Simulation summary

monoclinic ZnSiO<sub>3</sub> pyroxene, (100)-oriented surface, terminated by a half-occupied layer of Zn, with 2 O beneath, from the bulk band edges; HSE06; ionization potential (IP) 7.38 eV
orthorhombic perovskite BaZrS<sub>3</sub>, (010)-oriented surface, S-terminated, with Zr beneath, from the bulk band edges; r2SCAN+rVV10; ionization potential (IP) 6.43 eV
YAB (YAl3(BO3)4) (R32), (01-12) surface, ending in O over AlBO (out of YAlB2O2), O and O, from the bulk band edges; HSE06; ionization potential (IP) 8.58 eV
cubic CsGeBr3 (Pm-3m), (221) surface, ending in CsBr over GeBr2, from the bulk band edges; HSE06; ionization potential (IP) 4.02 eV
wolframite-type ScTaO4 (P2/c), (001) surface, ending in O over O and ScTa, from the bulk band edges; r²SCAN; ionization potential (IP) 7.47 eV
Cu<sub>2</sub>CdGeTeSe<sub>3</sub> (Cm, No. 8), (110)-oriented surface, terminated by a half-occupied layer of Te, with Cu beneath, from the bulk band edges; HSE06; ionization potential (IP) 5.63 eV
Ba2NbN3 (C2/c), (001) surface, ending in N over Ba, from the bulk band edges; r²SCAN; ionization potential (IP) 3.98 eV
Ba<sub>2</sub>HoInSe<sub>5</sub> (Cmc2<sub>1</sub>, No. 36), (100)-oriented surface, terminated by a half-occupied layer of Ba<sub>2</sub>HoInSe<sub>5</sub>, with Ba<sub>2</sub>HoInSe<sub>5</sub> beneath, from the bulk band edges; HSE06 (remark: 4f levels left out); ionization potential (IP) 5.29 eV
Ca<sub>3</sub>SnS<sub>4</sub> (P4/mmm, No. 123), (001)-oriented surface, CaS-terminated, with CaS and CaS beneath, from the bulk band edges; r²SCAN; ionization potential (IP) 2.93 eV
Ga<sub>7</sub>Te<sub>10</sub> (R32, No. 155), (11-20)-oriented surface, terminated by 2 Te, with 2 Ga and Te beneath, from the bulk band edges; HSE06; ionization potential (IP) 5.63 eV
Ba3Cr2MoO9 (P63/mmc), (11-20) surface, ending in 2 O over O, from the bulk band edges; r2SCAN+U; ionization potential (IP) 5.20 eV
InAl3Sb4 (P-43m), (210) surface, ending in Sb over 2 Al, from the bulk band edges; HSE06; ionization potential (IP) 4.91 eV